RPBE predicts that Cu self-diffusion along the Σ19 (331)[1-10] symmetric tilt grain boundary in fcc Cu (remark: the same calculation in r2SCAN missed its lab check) has a migration barrier of the Cu vacancy (along [1-10]) of 0.21 eV, a migration barrier of the Cu vacancy (along [11-6]) of 0.27 eV, a migration barrier of the Cu self-interstitial (along [1-10]) of 0.30 eV and a migration barrier of the Cu self-interstitial (along [11-6]) of 0.43 eV.

DFT (PBEsol) predicts that Cu self-diffusion along the coincidence interface of Cu(111) with O-terminated α-quartz SiO2(0001) (4:1 coincidence cell, rotation angle 0°, SiO2 strained by 2.8% and 2.8%) (remark: the same calculation in r2SCAN missed its lab check; an idealized interface) has a migration barrier of the Cu vacancy (along [-101]) of 1.10 eV and a migration barrier of the Cu vacancy (along [1-21]) of 1.10 eV.